Simulation summary

* Hf2PtSe3Te3, sheet: optB86b-vdW ionization potential 5.01 eV
* Ti5CuAl4 in No. 123, (1 0 1) face, 8.3 Å thick film: GGA-PBEsol density of states within about 0.2 eV of the Fermi level 1.129 states/eV per atom
* Mg2CdZn2Te5 in No. 119, Cu_Mg center, on 1 of 10 sublattice sites: r2SCAN meta-GGA lattice constant a 4.447 Å, lattice constant c 31.90 Å, mean distance from the doped site to its 4 nearest neighbours 2.604 Å, change in volume per atom -1.144 %
* Pt3NiAl2 in No. 12: r²SCAN+SOC density of states within about 0.4 eV of the Fermi level 0.392 states/eV per atom
* La2OS2, (010) film, about 8 Å thick (on the ordered crystal's own axes), with Se for the outermost S: GGA-PBEsol mean distance to the nearest neighbour 2.558 Å, height between the outermost atoms 6.359 Å, distance from a replaced site to the nearest atom of the rest of the film 2.875 Å
* Mg3Zn8Ga in Cm, neutral Zn vacancy (site 2 of 4), 36-atom cell, from the pure elements: PET-OMAD-S (machine-learned potential) defect formation energy 0.38 eV
* Zr3Ti4As4 in No. 71, Ge_As center (8-fold site), doped with 12.5% germanium: r2SCAN meta-GGA lattice constant a 3.612 Å, lattice constant b 7.711 Å, lattice constant c 14.12 Å, mean distance from the doped site to its 8 nearest neighbours 2.641 Å, change in volume per atom 0.382 %
* SrAl in No. 166, (11-20) face, 8.9 Å thick film: r²SCAN+rVV10 theoretical band gap 0.00 eV
* Mn3Fe3Ni4 in P4/mmm, (110) surface, 3.5 Å film: GGA-PBEsol density of states within about 0.2 eV of the Fermi level 0.963 states/eV per atom, spin polarisation near the Fermi level -43.40 %, largest spin moment on one atom 3.709 μB
* YRh4Ge2 in No. 136: GGA-PBEsol theoretical band gap 0.00 eV
* CaAu in No. 63, Va_Ca^{0} center, calculated in a cell of 24 atoms: GGA-PBEsol density of states within about 0.4 eV of the Fermi level 0.479 states/eV per atom
* PtNi2Al3 in No. 164, (10-10) face, 3.6 Å thick film: r2SCAN meta-GGA surface energy 2.01 J/m²
* LaTlSeTe in No. 160: HSE06 hybrid DFT lattice constant a 4.534 Å, lattice constant c 23.81 Å
* 1T-tantalum disulfide, Ru_Ta center, on 1 of 9 sublattice sites: r²SCAN+rVV10 substitution energy 1.48 eV
* Tl5BiTe4 in No. 12, (1 0 0) face, 9.6 Å thick film: HSE06 hybrid DFT mean distance to the nearest neighbour 3.221 Å, distance between the film's outermost nuclei 7.842 Å, shortest distance between two atoms 3.170 Å
* cubic yttrium oxide: SevenNet-0+D3(BJ) (machine-learned potential) energy of formation -3.67 eV per atom [experimental value: formation enthalpy -1907 kJ/mol (298 K)]